DFT results

At the r2SCAN+rVV10 level, the 237Np Mössbauer spectrum of rhombohedral Cs$_{3}$NpPu$_{3}$Te$_{8}$ (R$\bar{3}$m, no. 166) shows an isomer shift at Np nuclei (NpAl$_{2}$ standard) of 5 mm/s.
At the r2SCAN+rVV10 level, the 237Np Mössbauer spectrum of orthorhombic CsCdNpSe$_{3}$ (Cmcm, no. 63) shows an isomer shift at Np nuclei (NpAl$_{2}$ standard) of 25 mm/s.
According to r2SCAN, the 237Np Mössbauer spectrum of LiNpHfS4 (Imma) has an isomer shift at Np nuclei (NpAl$_{2}$ standard) of 19 mm/s.
According to r2SCAN, the 237Np Mössbauer spectrum of SrYNpO6 (P-31c) has an isomer shift at Np nuclei (NpAl$_{2}$ standard) of -82 mm/s, a Np Mössbauer quadrupole coupling constant e²qQ of 59.70 mm/s, a V$_{zz}$ at the Np nucleus of 30.5 ×10²¹ V/m² and an asymmetry parameter η of the Np EFG tensor of 0.00.
At the r2SCAN+rVV10 level, the 237Np Mössbauer spectrum of monoclinic K$_{3}$CeNp$_{2}$Te$_{6}$ (C2/m, no. 12) shows an isomer shift at Np nuclei (NpAl$_{2}$ standard) of 25 mm/s.
According to r2SCAN, the 237Np Mössbauer spectrum of tetragonal Np$_{2}$Be$_{4}$AlSi$_{3}$ (P$\bar{4}$m2, no. 115) has an isomer shift at Np nuclei (NpAl$_{2}$ standard) of 13 mm/s.
At the r2SCAN level, the 237Np Mössbauer spectrum of rhombohedral Rb$_{3}$Y$_{3}$NpO$_{8}$ (R$\bar{3}$m, no. 166) shows an isomer shift at Np nuclei (NpAl$_{2}$ standard) of -9 mm/s.
According to r2SCAN+rVV10, the 237Np Mössbauer spectrum of monoclinic NpTe$_{2}$Br$_{2}$ (C2/m, no. 12) has an isomer shift at Np nuclei (NpAl$_{2}$ standard) of 19 mm/s.
At the r2SCAN level, the 237Np Mössbauer spectrum of monoclinic Sr$_{5}$NpN$_{5}$ (C2, no. 5) shows an isomer shift at Np nuclei (NpAl$_{2}$ standard) of -45 mm/s.
According to r2SCAN, the 237Np Mössbauer spectrum of monoclinic Li$_{3}$NpTi$_{2}$Se$_{6}$ (C2/m, no. 12) has an isomer shift at Np nuclei (NpAl$_{2}$ standard) of 14 mm/s.
At the r2SCAN+rVV10 level, the 237Np Mössbauer spectrum of monoclinic K$_{3}$Ac$_{2}$NpS$_{6}$ (C2/m, no. 12) shows an isomer shift at Np nuclei (NpAl$_{2}$ standard) of 24 mm/s.
According to r2SCAN, the 237Np Mössbauer spectrum of Rb2BaNp2O7 (I4/mmm) has an isomer shift at Np nuclei (NpAl$_{2}$ standard) of -35 mm/s.
According to r2SCAN+rVV10, the 237Np Mössbauer spectrum of monoclinic NpOBr$_{2}$ (Cm, no. 8) has an isomer shift at Np nuclei (NpAl$_{2}$ standard) of 1 mm/s.
At the r2SCAN level, the 237Np Mössbauer spectrum of Rb5NpF9 (Cmc21) shows an isomer shift at Np nuclei (NpAl$_{2}$ standard) of -6 mm/s.
According to r2SCAN+rVV10, the 237Np Mössbauer spectrum of monoclinic KMnNpSe$_{3}$ (P2$_{1}$/m, no. 11) has an isomer shift at Np nuclei (NpAl$_{2}$ standard) of 21 mm/s.